First-principles data

Task: estimate the r2SCAN+rVV10 result for the P63mc CdSe(10-10)/F-43m SiC(110) interface.
Answer: interfacial work of separation 1.02 J/m2, minimum distance across the interface d_min 2.28 Å and dipole potential step across the interface 0.32 eV

Q: What does DFT (r2SCAN) give for a-SiO2/largely crystalline HfO2 with a dipole layer of mixed oxide, 75% Ba plus 25% Eu (remark: a learned potential made the glass)?
A: The Vth change is -1.198 V, the thickness gain is 3.008 Å and the energy difference ΔE per cation relative to the parent oxide crystal is -1.212 eV.